Relaxed structures from a DFT study of Ti substituting for Al at the coincidence interface of RuAl(110) with O-terminated α-quartz SiO2(0001)

They can include metastable forms and reference structures, such as a clean host or a free molecule. Learned potentials proposed many of the starting structures, and made any amorphous part.

A periodic cell (Al65O72Ru66Si30Ti), relaxed in r2SCAN with the first 38 atoms held:
234
Lattice="0 8.4365 0 -14.9137 0 0 -0.4803 -0.4658 24.4985" pbc="T T T"
Si -7.204 1.386 21.048
Si -12.244 1.448 21.085
Si -4.684 5.603 21.059
Si -9.737 5.685 21.062
Si -2.287 1.564 21.209
Si -14.626 5.866 21.15
O -5.94 1.934 21.897
O -3.353 5.96 21.913
O -13.342 0.714 22.037
O -10.944 1.733 22.004
O -10.786 4.905 22.041
O -5.75 5.009 22.131
O -13.321 6.007 22.081
O -8.534 6.11 22.073
O -8.107 0.61 22.187
O -1.005 1.626 22.215
O -3.445 1.168 22.319
O -0.766 5.387 22.341
Al -2.356 5.418 23.339
Al -5.171 1.172 23.378
Al -14.395 1.254 23.397
Ru -10.044 3.383 23.498
Ru -6.549 3.363 23.513
Al -11.093 0.989 23.643
Al -8.234 5.227 23.639
Al -11.251 5.661 23.627
Ru -9.485 7.542 23.556
Ru -12.856 7.611 23.581
Ru -3.693 7.573 23.608
Al -8.305 1.555 23.715
Ru -0.801 3.388 23.709
Al -14.129 5.356 23.68
Ru -6.838 7.683 23.672
Al -2.236 1.227 23.808
Ru -3.743 3.349 23.796
Al -5.337 5.646 23.759
Ru -0.823 7.485 23.801
Ru -12.723 3.238 23.884
Ru -6.243 1.721 1.102
Ru -12.249 1.82 1.054
Ru -3.24 5.915 1.11
Ru -9.247 5.963 1.139
Ru -0.345 6.016 1.144
Ru -9.265 1.732 1.182
Ru -0.244 1.705 1.198
Ru -3.338 1.765 1.185
Al -7.77 3.846 1.161
Al -4.843 3.872 1.241
Ru -12.219 5.933 1.179
Ru -6.304 5.97 1.178
Al -10.742 8.054 1.16
Al -4.758 8.059 1.198
Al -1.739 3.824 1.289
Al -13.819 3.901 1.321
Al -10.64 3.88 1.312
Al -13.65 8.066 1.261
Al -7.782 8.073 1.257
Al -1.865 8.111 1.276
Al -13.688 1.734 3.329
Al -10.762 1.748 3.313
Al -7.738 1.727 3.29
Al -4.814 1.749 3.306
Al -1.792 1.734 3.3
Ru -9.225 3.832 3.337
Ru -3.287 3.841 3.302
Ru -12.237 3.851 3.337
Ru -6.291 3.862 3.28
Al -10.726 5.949 3.318
Al -13.732 5.964 3.315
Al -7.793 5.973 3.304
Al -4.75 5.952 3.264
Al -1.797 5.963 3.312
Ru -12.208 8.059 3.313
Ru -9.267 8.077 3.309
Ru -6.261 8.059 3.317
Ru -3.308 8.073 3.313
Ru -0.295 8.068 3.302
Ru -0.304 3.846 3.372
Ru -6.269 1.746 5.428
Ru -3.294 1.744 5.399
Ru -0.291 1.744 5.426
Al -10.791 3.846 5.407
Al -7.712 3.854 5.399
Al -4.776 3.858 5.363
Al -1.823 3.851 5.431
Ru -6.254 5.969 5.383
Ru -3.277 5.972 5.402
Ru -0.311 5.958 5.44
Al -13.76 8.061 5.399
Al -10.702 8.065 5.42
Al -7.784 8.076 5.415
Al -4.771 8.08 5.434
Al -1.779 8.079 5.39
Ru -12.232 1.703 5.481
Ru -9.251 1.762 5.46
Al -13.684 3.848 5.457
Ru -9.255 5.938 5.454
Ru -12.239 5.976 5.465
Al -7.718 6.001 7.445
Al -7.739 1.715 7.542
Al -4.747 1.747 7.548
Al -1.808 1.764 7.469
Ru -9.235 3.843 7.514
Ru -6.261 3.849 7.533
Ru -3.35 3.872 7.503
Ru -0.308 3.857 7.512
Al -13.752 5.92 7.54
Al -10.761 5.949 7.53
Al -4.75 6.002 7.464
Ru -6.282 8.094 7.518
Ru -3.212 8.083 7.5
Al -10.758 1.733 7.58
Al -13.741 1.771 7.563
Al -1.801 5.97 7.567
Ru -12.269 8.059 7.554
Ru -0.264 8.067 7.593
Ru -12.164 3.828 7.7
Ru -9.322 8.077 7.663
Al -4.712 8.204 9.439
Ru -7.83 3.948 9.55
Al -1.853 3.964 9.455
Ru -9.177 6.022 9.545
Al -13.929 3.845 9.618
Ru -6.229 5.974 9.581
Ru -9.229 1.643 9.697
Ru -0.388 1.723 9.672
Ru -6.247 1.795 9.734
Al -4.759 3.836 9.673
Ru -12.257 5.833 9.739
Ru -13.593 8.009 9.688
Al -1.795 8.02 9.686
Ru -10.99 8.081 9.722
Al -7.581 8.095 9.723
Ru -12.297 1.773 9.845
Ru -3.149 1.788 9.765
Ru -10.412 3.832 9.781
Ru -3.391 6.023 9.767
Ru -0.292 5.968 9.799
Ru -12.205 3.566 11.456
Al -7.708 2.499 11.56
Al -4.918 6.678 11.6
Ru -9.336 7.711 11.571
Al -4.705 1.547 11.711
Al -1.487 2.572 11.725
Al -1.978 5.652 11.735
Al -7.562 5.818 11.724
Ti -10.738 5.872 11.682
Al -14.094 1.079 11.767
Al -10.473 1.784 11.941
Al -13.63 6.284 11.942
O -4.767 -0.092 12.624
O -7.504 4.217 12.646
O -2.274 3.963 12.66
O -13.52 4.61 12.828
O -14.498 8.001 12.801
O -6.339 6.562 12.949
O -14.914 2.357 12.972
O -8.978 2.353 12.954
O -12.038 6.649 13.007
O -10.49 0.358 13.062
O -4.532 2.602 13.099
O -1.823 6.623 13.165
Si -8.405 3.587 13.85
Si -3.474 3.584 13.76
Si -0.842 7.665 13.844
Si -5.784 7.837 13.815
Si -14.064 3.481 13.858
Si -11.303 7.742 13.972
O -6.852 0.5 14.324
O -1.7 0.524 14.338
O -4.2 4.919 14.32
O -9.545 4.575 14.421
O -12.92 2.713 14.743
O -12.401 0.131 14.813
O -14.985 4.33 14.883
O -2.719 2.874 15.001
O -7.484 2.994 15.032
O -10.274 7.01 15.002
O -15.054 7.012 15.149
O -4.985 7.286 15.103
Si -7.087 1.522 15.588
Si -2.106 1.504 15.567
Si -9.663 5.664 15.642
Si -4.485 5.834 15.627
Si -12.346 1.501 15.666
Si -14.666 5.61 15.824
O -10.817 1.766 16.145
O -13.097 5.668 16.199
O -8.176 5.869 16.236
O -5.715 1.659 16.41
O -0.77 1.864 16.387
O -3.105 6.025 16.434
O -8.303 0.999 16.51
O -3.185 0.856 16.584
O -5.637 5.208 16.584
O -10.633 5.114 16.811
O -13.234 1.247 16.986
O -0.607 5.419 17.169
Si -9.712 1.311 17.256
Si -7.062 5.413 17.337
Si -4.551 1.133 17.4
Si -12.1 5.399 17.44
Si -14.721 1.391 17.58
Si -2.141 5.539 17.629
O -10.133 -0.052 18.022
O -4.987 -0.254 18.083
O -7.483 4.039 18.08
O -2.599 4.084 18.128
O -15.264 -0.002 18.186
O -9.571 2.51 18.326
O -12.609 4.103 18.254
O -12.071 6.676 18.43
O -6.983 6.573 18.456
O -4.35 2.225 18.579
O -14.689 2.507 18.744
O -2.186 6.616 18.833
Si -8.574 3.479 19.153
Si -6.021 7.633 19.196
Si -11.105 7.754 19.159
Si -3.546 3.44 19.253
Si -13.64 3.561 19.376
Si -1.224 7.788 19.377
O -6.889 0.399 19.809
O -11.976 0.512 19.794
O -4.537 4.561 19.829
O -9.351 4.721 19.817
O -14.509 4.769 19.991
O -2.172 0.456 20.061
O -7.914 2.66 20.363
O -10.299 7.032 20.353
O -5.21 6.978 20.409
O -2.625 2.959 20.499
O -15.127 7.243 20.506
O -12.819 2.864 20.564

A periodic cell (Al65O72Ru66Si30Ti), relaxed in r2SCAN with the first 38 atoms held:
234
Lattice="0 8.4365 0 -14.9137 0 0 -0.4803 -0.4658 24.4985" pbc="T T T"
Si -7.204 1.386 21.048
Si -12.244 1.448 21.085
Si -4.684 5.603 21.059
Si -9.737 5.685 21.062
Si -2.287 1.564 21.209
Si -14.626 5.866 21.15
O -5.94 1.934 21.897
O -3.353 5.96 21.913
O -13.342 0.714 22.037
O -10.944 1.733 22.004
O -10.786 4.905 22.041
O -5.75 5.009 22.131
O -13.321 6.007 22.081
O -8.534 6.11 22.073
O -8.107 0.61 22.187
O -1.005 1.626 22.215
O -3.445 1.168 22.319
O -0.766 5.387 22.341
Al -2.356 5.418 23.339
Al -5.171 1.172 23.378
Al -14.395 1.254 23.397
Ru -10.044 3.383 23.498
Ru -6.549 3.363 23.513
Al -11.093 0.989 23.643
Al -8.234 5.227 23.639
Al -11.251 5.661 23.627
Ru -9.485 7.542 23.556
Ru -12.856 7.611 23.581
Ru -3.693 7.573 23.608
Al -8.305 1.555 23.715
Ru -0.801 3.388 23.709
Al -14.129 5.356 23.68
Ru -6.838 7.683 23.672
Al -2.236 1.227 23.808
Ru -3.743 3.349 23.796
Al -5.337 5.646 23.759
Ru -0.823 7.485 23.801
Ru -12.723 3.238 23.884
Ru -6.244 1.719 1.103
Ru -12.248 1.819 1.052
Ru -3.242 5.912 1.11
Ru -9.246 5.96 1.139
Ru -0.346 6.012 1.143
Ru -9.265 1.73 1.182
Ru -0.246 1.704 1.196
Ru -3.34 1.764 1.184
Al -7.769 3.844 1.162
Al -4.847 3.87 1.246
Ru -12.219 5.929 1.178
Ru -6.304 5.967 1.179
Al -10.742 8.052 1.158
Al -4.761 8.056 1.198
Al -1.743 3.821 1.292
Al -13.819 3.898 1.323
Al -10.638 3.877 1.313
Al -13.651 8.063 1.258
Al -7.781 8.07 1.256
Al -1.866 8.108 1.274
Al -13.693 1.732 3.318
Al -10.761 1.744 3.308
Al -7.736 1.721 3.288
Al -4.818 1.746 3.305
Al -1.793 1.731 3.296
Ru -12.233 3.847 3.341
Ru -9.222 3.828 3.343
Ru -3.295 3.838 3.31
Ru -6.297 3.858 3.292
Al -10.725 5.944 3.314
Al -4.756 5.948 3.268
Al -13.732 5.959 3.312
Al -7.791 5.968 3.305
Al -1.803 5.958 3.31
Ru -12.21 8.055 3.308
Ru -9.266 8.071 3.306
Ru -6.263 8.054 3.318
Ru -3.31 8.07 3.31
Ru -0.297 8.062 3.299
Ru -0.306 3.842 3.372
Ru -6.271 1.74 5.426
Ru -3.298 1.741 5.392
Ru -0.29 1.737 5.421
Ru -9.251 1.758 5.447
Al -10.773 3.838 5.428
Al -7.721 3.847 5.434
Al -1.826 3.845 5.432
Al -4.795 3.854 5.388
Ru -6.262 5.965 5.395
Ru -3.283 5.964 5.404
Ru -0.316 5.95 5.431
Al -13.761 8.052 5.392
Al -10.707 8.06 5.406
Al -7.789 8.069 5.414
Al -4.771 8.073 5.427
Al -1.784 8.074 5.384
Ru -12.242 1.701 5.46
Al -13.684 3.845 5.458
Ru -9.253 5.93 5.452
Ru -12.234 5.965 5.456
Al -10.781 1.729 7.529
Al -7.746 1.712 7.529
Al -4.746 1.749 7.534
Al -1.81 1.758 7.456
Ru -0.308 3.843 7.51
Ru -3.351 3.868 7.508
Al -13.766 5.913 7.516
Al -10.758 5.935 7.518
Al -7.727 5.991 7.47
Al -4.763 5.983 7.468
Ru -12.279 8.045 7.537
Ru -6.278 8.084 7.513
Ru -3.218 8.076 7.492
Al -13.73 1.762 7.563
Ru -9.211 3.836 7.597
Ru -6.296 3.841 7.593
Al -1.801 5.963 7.562
Ru -9.343 8.072 7.63
Ru -0.272 8.067 7.581
Ru -12.161 3.821 7.698
Al -4.709 8.2 9.429
Al -1.851 3.966 9.451
Ru -9.193 6.004 9.546
Ru -9.299 1.644 9.617
Al -13.928 3.817 9.621
Ru -6.231 5.955 9.621
Al -7.596 8.093 9.645
Ru -0.391 1.711 9.668
Ru -6.222 1.791 9.721
Al -4.745 3.837 9.685
Ru -7.839 3.874 9.71
Ru -12.317 5.835 9.666
Ru -13.605 8.022 9.671
Ru -11.014 8.035 9.717
Al -1.793 8.005 9.672
Ru -3.132 1.789 9.755
Ru -3.395 6.024 9.769
Ru -0.291 5.954 9.788
Ru -12.275 1.762 9.854
Ru -10.399 3.865 9.851
Al -7.809 1.799 11.539
Ru -12.207 3.591 11.469
Ru -9.265 7.879 11.522
Al -10.806 5.93 11.614
Al -4.803 6.752 11.631
Al -4.655 1.603 11.706
Al -1.469 2.59 11.726
Al -1.946 5.66 11.725
Ti -7.635 6.061 11.68
Al -14.074 1.091 11.77
Al -13.603 6.252 11.924
Al -10.491 1.822 11.979
O -4.595 0.015 12.666
O -2.243 3.989 12.658
O -14.472 8.015 12.796
O -8.912 2.395 12.902
O -13.527 4.615 12.86
O -7.707 4.63 12.867
O -11.988 6.642 12.924
O -6.174 6.703 12.907
O -14.92 2.363 12.963
O -10.45 0.378 13.087
O -4.544 2.707 13.054
O -1.805 6.647 13.145
Si -3.46 3.63 13.751
Si -0.814 7.671 13.838
Si -5.645 7.938 13.828
Si -14.065 3.468 13.872
Si -8.434 3.636 13.855
Si -11.26 7.702 13.939
O -6.767 0.558 14.305
O -4.151 4.973 14.326
O -1.669 0.523 14.355
O -9.682 4.351 14.608
O -12.925 2.656 14.718
O -12.363 0.071 14.8
O -14.974 4.302 14.917
O -10.244 6.917 14.935
O -2.726 2.868 14.972
O -7.431 3.018 14.974
O -15.031 6.989 15.131
O -4.915 7.341 15.132
Si -12.344 1.449 15.646
Si -2.105 1.512 15.566
Si -7.066 1.568 15.57
Si -4.457 5.869 15.641
Si -9.686 5.587 15.665
Si -14.651 5.6 15.834
O -10.832 1.741 16.151
O -13.083 5.66 16.212
O -8.179 5.826 16.208
O -5.719 1.69 16.438
O -0.787 1.888 16.405
O -8.302 1.021 16.46
O -3.083 6.038 16.461
O -3.192 0.87 16.578
O -5.624 5.239 16.573
O -10.622 5.183 16.917
O -13.255 1.202 16.953
Si -9.701 1.308 17.239
O -0.59 5.431 17.184
Si -7.061 5.416 17.316
Si -4.551 1.142 17.408
Si -12.111 5.426 17.481
Si -14.725 1.383 17.574
Si -2.123 5.537 17.648
O -10.116 -0.054 18.019
O -4.983 -0.249 18.085
O -7.461 4.048 18.086
O -2.585 4.077 18.131
O -0.369 -0.006 18.179
O -9.549 2.511 18.307
O -12.612 4.121 18.286
O -6.993 6.588 18.429
O -12.117 6.713 18.458
O -4.336 2.219 18.597
O -14.666 2.488 18.747
O -2.177 6.599 18.865
Si -8.562 3.482 19.146
Si -6.027 7.632 19.186
Si -11.099 7.766 19.156
Si -3.534 3.441 19.259
Si -13.644 3.558 19.391
Si -1.222 7.786 19.385
O -6.891 0.397 19.811
O -11.958 0.537 19.787
O -4.527 4.56 19.833
O -9.344 4.717 19.822
O -14.53 4.758 20.001
O -2.173 0.452 20.066
O -7.912 2.659 20.361
O -10.301 7.031 20.35
O -5.221 6.969 20.4
O -2.613 2.963 20.506
O -15.114 7.25 20.509
O -12.829 2.869 20.588

A periodic cell (Al65O72Ru66Si30Ti), relaxed in r2SCAN with the first 38 atoms held:
234
Lattice="0 8.4365 0 -14.9137 0 0 -0.4803 -0.4658 24.4985" pbc="T T T"
Si -7.204 1.386 21.048
Si -12.244 1.448 21.085
Si -4.684 5.603 21.059
Si -9.737 5.685 21.062
Si -2.287 1.564 21.209
Si -14.626 5.866 21.15
O -5.94 1.934 21.897
O -3.353 5.96 21.913
O -13.342 0.714 22.037
O -10.944 1.733 22.004
O -10.786 4.905 22.041
O -5.75 5.009 22.131
O -13.321 6.007 22.081
O -8.534 6.11 22.073
O -8.107 0.61 22.187
O -1.005 1.626 22.215
O -3.445 1.168 22.319
O -0.766 5.387 22.341
Al -2.356 5.418 23.339
Al -5.171 1.172 23.378
Al -14.395 1.254 23.397
Ru -10.044 3.383 23.498
Ru -6.549 3.363 23.513
Al -11.093 0.989 23.643
Al -8.234 5.227 23.639
Al -11.251 5.661 23.627
Ru -9.485 7.542 23.556
Ru -12.856 7.611 23.581
Ru -3.693 7.573 23.608
Al -8.305 1.555 23.715
Ru -0.801 3.388 23.709
Al -14.129 5.356 23.68
Ru -6.838 7.683 23.672
Al -2.236 1.227 23.808
Ru -3.743 3.349 23.796
Al -5.337 5.646 23.759
Ru -0.823 7.485 23.801
Ru -12.723 3.238 23.884
Ru -6.241 1.721 1.103
Ru -12.247 1.82 1.053
Ru -3.242 5.915 1.111
Ru -9.244 5.962 1.14
Ru -0.341 6.017 1.145
Ru -9.264 1.732 1.181
Ru -0.244 1.704 1.196
Ru -3.337 1.766 1.185
Al -7.768 3.845 1.162
Al -4.843 3.873 1.247
Ru -12.217 5.932 1.179
Ru -6.303 5.97 1.179
Al -10.739 8.053 1.157
Al -4.757 8.059 1.2
Al -1.74 3.826 1.29
Al -13.817 3.9 1.323
Al -10.636 3.88 1.313
Al -13.649 8.066 1.26
Al -7.781 8.073 1.255
Al -1.864 8.11 1.278
Al -13.695 1.74 3.324
Al -10.754 1.75 3.307
Al -7.736 1.727 3.285
Al -1.79 1.735 3.303
Al -4.809 1.751 3.31
Ru -9.218 3.835 3.344
Ru -3.287 3.845 3.309
Ru -12.228 3.852 3.339
Ru -6.294 3.863 3.29
Al -10.722 5.95 3.318
Al -13.724 5.965 3.317
Al -7.787 5.974 3.308
Al -4.754 5.954 3.271
Al -1.799 5.968 3.307
Ru -12.203 8.064 3.308
Ru -9.263 8.074 3.309
Ru -6.264 8.062 3.315
Ru -3.305 8.075 3.312
Ru -0.291 8.07 3.303
Ru -0.305 3.85 3.371
Ru -6.271 1.748 5.424
Ru -3.287 1.746 5.411
Ru -0.291 1.743 5.44
Ru -9.243 1.761 5.45
Al -10.766 3.847 5.425
Al -7.715 3.857 5.431
Al -4.79 3.86 5.383
Al -1.821 3.853 5.428
Ru -6.259 5.97 5.397
Ru -3.275 5.979 5.406
Ru -0.313 5.97 5.432
Al -13.741 8.062 5.392
Al -10.702 8.069 5.417
Al -7.785 8.075 5.418
Al -4.776 8.081 5.413
Al -1.78 8.085 5.391
Ru -12.233 1.712 5.453
Al -13.675 3.858 5.452
Ru -9.246 5.939 5.458
Ru -12.222 5.976 5.465
Al -10.773 1.732 7.52
Al -7.737 1.72 7.532
Al -13.709 1.78 7.542
Al -4.754 1.764 7.528
Al -1.8 1.775 7.513
Ru -3.346 3.878 7.499
Ru -0.302 3.868 7.496
Al -13.753 5.932 7.515
Al -10.732 5.948 7.544
Al -7.728 6.001 7.482
Al -4.759 5.991 7.468
Ru -6.267 8.095 7.507
Ru -3.213 8.09 7.513
Ru -9.206 3.84 7.59
Ru -6.288 3.852 7.588
Al -1.8 5.975 7.567
Ru -12.268 8.054 7.558
Ru -0.274 8.081 7.598
Ru -12.139 3.838 7.695
Ru -9.327 8.077 7.651
Al -1.84 3.946 9.442
Al -4.717 8.194 9.443
Ru -9.299 1.669 9.609
Al -13.9 3.869 9.596
Ru -9.168 6.037 9.61
Ru -6.22 5.973 9.597
Ru -6.218 1.796 9.72
Ru -0.307 1.774 9.658
Ru -7.823 3.899 9.695
Al -4.769 3.859 9.689
Ru -12.304 5.863 9.667
Ru -13.609 8.04 9.696
Al -7.562 8.106 9.665
Ti -1.788 8.095 9.684
Ru -12.271 1.789 9.838
Ru -3.195 1.813 9.758
Ru -10.384 3.88 9.847
Ru -3.378 6.01 9.763
Ru -0.304 5.969 9.792
Ru -11.016 8.068 9.752
Al -7.806 1.879 11.522
Ru -12.219 3.585 11.456
Ru -9.287 7.889 11.469
Al -10.814 5.919 11.635
Al -4.87 6.725 11.61
Al -4.647 1.561 11.732
Al -1.538 2.525 11.695
Al -1.968 5.627 11.743
Al -14.103 1.08 11.789
Al -7.593 5.944 11.754
Al -13.614 6.267 11.929
Al -10.497 1.826 11.983
O -4.657 -0.044 12.666
O -2.27 3.959 12.65
O -13.552 4.611 12.842
O -7.635 4.559 12.806
O -14.484 7.995 12.818
O -8.92 2.388 12.904
O -11.98 6.631 12.94
O -6.289 6.685 12.885
O -14.945 2.344 12.967
O -10.461 0.378 13.075
O -4.558 2.652 13.095
O -1.819 6.631 13.15
Si -8.407 3.643 13.826
Si -3.476 3.603 13.757
Si -5.725 7.896 13.818
Si -14.088 3.46 13.856
Si -11.258 7.71 13.942
Si -0.833 7.656 13.853
O -6.814 0.544 14.306
O -4.175 4.95 14.319
O -1.691 0.511 14.357
O -9.647 4.403 14.55
O -12.94 2.658 14.708
O -12.366 0.075 14.8
O -14.988 4.299 14.908
O -10.233 6.943 14.941
O -2.725 2.868 14.986
O -7.439 3.019 14.97
O -4.981 7.3 15.116
O -15.055 6.983 15.151
Si -12.353 1.457 15.64
Si -2.115 1.504 15.569
Si -7.082 1.567 15.566
Si -9.676 5.601 15.649
Si -4.479 5.847 15.634
Si -14.664 5.587 15.836
O -10.842 1.754 16.147
O -13.096 5.652 16.211
O -8.175 5.831 16.214
O -5.728 1.68 16.425
O -0.794 1.876 16.405
O -3.1 6.037 16.445
O -8.314 1.033 16.469
O -3.203 0.86 16.578
O -5.627 5.211 16.586
O -10.628 5.167 16.88
O -13.258 1.206 16.95
Si -9.716 1.315 17.24
O -0.606 5.412 17.183
Si -7.064 5.405 17.323
Si -4.564 1.137 17.402
Si -12.109 5.417 17.468
Si -14.728 1.381 17.575
Si -2.142 5.536 17.637
O -10.127 -0.051 18.014
O -4.996 -0.255 18.079
O -7.475 4.035 18.083
O -2.609 4.079 18.123
O -0.366 -0.009 18.182
O -9.57 2.511 18.317
O -12.607 4.114 18.28
O -6.993 6.572 18.441
O -12.105 6.701 18.449
O -4.351 2.214 18.593
O -14.668 2.49 18.744
O -2.188 6.603 18.851
Si -8.573 3.477 19.148
Si -6.031 7.627 19.188
Si -11.101 7.762 19.154
Si -3.547 3.436 19.255
Si -13.642 3.557 19.387
Si -1.228 7.783 19.381
O -6.893 0.393 19.814
O -11.964 0.529 19.79
O -4.535 4.555 19.836
O -9.348 4.716 19.823
O -14.524 4.759 20
O -2.175 0.449 20.068
O -10.3 7.031 20.348
O -7.916 2.656 20.362
O -5.216 6.971 20.401
O -2.618 2.959 20.498
O -15.123 7.245 20.507
O -12.827 2.868 20.583

A slab (Al65O72Ru66Si30Ti, net moment 1.7 μB), relaxed in r2SCAN with the first 38 atoms held:
234
Lattice="0 8.4365 0 -14.9137 0 0 0 0 36.77" pbc="T T F"
Si -7.204 1.386 15.148
Si -12.244 1.448 15.185
Si -4.684 5.603 15.159
Si -9.737 5.685 15.162
Si -14.626 5.866 15.25
Si -2.287 1.564 15.309
O -5.94 1.934 15.997
O -3.353 5.96 16.013
O -13.342 0.714 16.137
O -10.944 1.733 16.104
O -10.786 4.905 16.141
O -5.75 5.009 16.231
O -13.321 6.007 16.181
O -8.534 6.11 16.173
O -8.107 0.61 16.287
O -1.005 1.626 16.315
O -3.445 1.168 16.419
O -0.766 5.387 16.441
Al -2.356 5.418 17.439
Al -5.171 1.172 17.478
Al -14.395 1.254 17.497
Ru -10.044 3.383 17.598
Ru -6.549 3.363 17.613
Al -11.093 0.989 17.743
Al -8.234 5.227 17.739
Al -11.251 5.661 17.727
Ru -9.485 7.542 17.656
Ru -12.856 7.611 17.681
Ru -3.693 7.573 17.708
Al -8.305 1.555 17.815
Ru -0.801 3.388 17.809
Al -14.129 5.356 17.78
Ru -6.838 7.683 17.772
Al -2.236 1.227 17.909
Ru -3.743 3.349 17.896
Al -5.337 5.646 17.859
Ru -0.823 7.485 17.901
Ru -12.723 3.238 17.984
O -13.851 2.838 6.516
O -3.94 2.79 6.52
O -1.364 6.989 6.505
O -8.907 2.719 6.586
O -11.407 6.955 6.597
O -6.419 6.984 6.592
O -14.807 1.983 7.496
O -4.861 2.014 7.595
O -12.311 6.102 7.625
O -2.321 6.218 7.552
O -9.785 1.904 7.669
O -7.322 6.194 7.673
Si -13.894 3.189 8.094
Si -8.885 3.176 8.137
Si -3.903 3.24 8.072
Si -6.386 7.44 8.143
Si -1.371 7.438 8.057
Si -11.424 7.354 8.165
O -2.024 0.367 8.549
O -9.603 4.503 8.648
O -4.53 4.609 8.582
O -12.162 0.229 8.693
O -7.047 0.357 8.651
O -14.597 4.506 8.655
O -2.671 2.877 9.045
O -12.681 2.799 9.082
O -7.62 2.885 9.101
O -10.179 7.028 9.141
O -5.139 7.108 9.113
O -0.158 7.075 9.058
Si -2.125 1.498 9.686
Si -14.579 5.693 9.74
Si -4.608 5.717 9.746
Si -12.166 1.428 9.768
Si -7.103 1.506 9.776
Si -9.632 5.644 9.784
O -10.678 1.659 10.346
O -13.098 5.897 10.349
O -0.686 1.807 10.356
O -8.163 5.869 10.413
O -3.164 5.987 10.425
O -5.652 1.75 10.451
O -3.145 0.978 10.831
O -8.156 1.051 10.916
O -5.642 5.191 10.874
O -13.168 1.052 10.992
O -10.643 5.183 10.966
O -0.664 5.326 10.96
Si -4.581 1.187 11.531
Si -9.639 1.252 11.516
Si -7.1 5.387 11.538
Si -14.644 1.339 11.579
Si -12.116 5.462 11.561
Si -2.138 5.508 11.582
O -5.073 8.215 12.143
O -0.334 0.001 12.245
O -7.546 3.987 12.212
O -2.606 4.081 12.176
O -10.072 8.3 12.213
O -12.646 4.135 12.306
O -9.653 2.457 12.591
O -12.093 6.668 12.632
O -4.419 2.253 12.74
O -14.619 2.487 12.719
O -7.03 6.535 12.671
O -2.111 6.603 12.781
Si -8.616 3.459 13.312
Si -3.534 3.455 13.337
Si -6.039 7.633 13.307
Si -11.106 7.739 13.321
Si -13.642 3.555 13.438
Si -1.216 7.783 13.425
O -6.902 0.408 13.913
O -11.974 0.524 13.895
O -4.506 4.581 13.928
O -9.375 4.741 13.912
O -14.522 4.74 14.098
O -2.16 0.431 14.164
O -7.92 2.687 14.529
O -5.181 6.995 14.503
O -10.321 7.053 14.541
O -12.827 2.853 14.633
O -2.597 2.951 14.567
O -0.221 7.22 14.565
Ru -12.732 1.355 19.648
Ru -6.72 1.248 19.701
Ru -3.725 5.443 19.713
Ru -9.725 5.492 19.737
Ru -0.83 5.542 19.744
Ru -0.733 1.233 19.795
Ru -9.741 1.259 19.776
Ru -3.823 1.292 19.783
Al -8.246 3.376 19.759
Al -5.328 3.401 19.847
Ru -12.699 5.44 19.759
Ru -6.783 5.499 19.776
Al -11.221 7.583 19.754
Al -5.24 7.584 19.803
Al -14.319 3.422 19.931
Al -11.104 3.402 19.913
Al -2.229 3.352 19.894
Al -14.137 7.593 19.854
Al -8.261 7.599 19.858
Al -2.346 7.637 19.882
Al -8.215 1.249 21.874
Al -14.184 1.268 21.914
Al -11.239 1.277 21.891
Al -5.292 1.275 21.91
Al -2.284 1.257 21.897
Ru -12.708 3.38 21.927
Ru -9.695 3.365 21.942
Ru -6.781 3.383 21.895
Ru -3.781 3.369 21.915
Al -14.217 5.489 21.893
Al -11.205 5.478 21.898
Al -8.258 5.504 21.901
Al -5.248 5.476 21.873
Al -2.291 5.492 21.916
Ru -12.694 7.592 21.896
Ru -9.748 7.602 21.91
Ru -6.741 7.588 21.923
Ru -3.793 7.595 21.924
Ru -0.778 7.593 21.914
Ru -0.797 3.374 21.973
Ru -12.719 1.246 24.029
Ru -9.725 1.278 24.014
Ru -6.758 1.264 24.023
Ru -3.775 1.263 24.01
Ru -0.785 1.264 24.017
Al -14.161 3.373 24.037
Al -11.238 3.374 24.029
Al -8.215 3.377 24.047
Al -5.294 3.372 24
Al -2.306 3.375 24.024
Ru -12.724 5.501 24.021
Ru -9.728 5.47 24.027
Ru -6.744 5.486 24.01
Ru -3.784 5.488 24.014
Ru -0.782 5.485 24.018
Al -14.216 7.593 24.022
Al -11.216 7.592 24.026
Al -8.261 7.591 24.032
Al -5.259 7.596 24.046
Al -2.269 7.591 24.026
Al -11.224 1.268 26.035
Al -11.234 5.481 26.035
Al -8.231 1.235 26.091
Al -14.227 1.291 26.106
Al -5.257 1.26 26.128
Al -2.279 1.251 26.101
Ru -3.823 3.376 26.087
Ru -0.771 3.376 26.1
Al -14.223 5.458 26.106
Al -8.221 5.514 26.087
Al -5.262 5.49 26.13
Al -2.28 5.499 26.101
Ru -6.751 7.594 26.148
Ru -3.737 7.592 26.136
Ru -9.681 3.377 26.238
Ru -6.808 3.374 26.201
Ru -9.826 7.591 26.239
Ru -0.726 7.592 26.212
Ru -12.65 3.373 26.278
Ru -12.775 7.594 26.251
Al -2.321 3.374 27.981
Ru -9.782 1.196 28.137
Ru -12.666 1.33 28.144
Ru -12.667 5.418 28.145
Ru -9.781 5.553 28.133
Al -5.255 3.375 28.181
Al -8.151 7.594 28.218
Al -5.222 7.594 28.159
Ru -0.807 1.245 28.282
Ru -6.756 1.282 28.267
Ru -3.727 1.269 28.325
Ti -14.347 3.373 28.331
Ru -6.757 5.469 28.266
Ru -3.728 5.479 28.327
Ru -0.806 5.503 28.283
Al -2.27 7.592 28.255
Ru -8.372 3.374 28.443
Ru -10.954 3.377 28.506
Ru -14.082 7.593 28.468
Ru -11.467 7.591 28.47
Al -5.256 1.261 30.136
Al -5.259 5.492 30.136
Al -14.115 1.176 30.18
Al -8.352 1.411 30.164
Al -2.198 2 30.223
Ru -12.703 3.373 30.239
Al -2.198 4.747 30.222
Al -8.354 5.335 30.163
Al -14.114 5.571 30.18
Ru -9.651 7.591 30.216
Al -11.222 1.208 30.269
Al -11.221 5.539 30.269
